formula	symmetry	theory	remark	result
Cr1 Gd1 I6	C2	r2SCAN+U+rVV10	-	calculated least direct gap 1.39 eV; calculated band gap with spin-orbit coupling 0.92 eV
Cs1 Hg1 Sm1 Te3	Cmcm	HSE06	4f levels left out	calculated least direct gap 1.71 eV; calculated band gap with spin-orbit coupling 1.48 eV; calculated least direct gap with spin-orbit coupling 1.48 eV
Hf2 N2 O1	P1	HSE06	-	calculated least direct gap 3.27 eV; calculated band gap with spin-orbit coupling 3.12 eV; calculated least direct gap with spin-orbit coupling 3.27 eV
C₁₃H₁₆Br₂Zr	P-1	HSE06	-	calculated least direct gap 2.95 eV; calculated band gap with spin-orbit coupling 2.87 eV